Calculated properties

1. HfCoPt2(100) (space group No. 139), 7.8 Å film: PET-OMat-S (machine-learned potential) specific surface energy 2.08 J/m2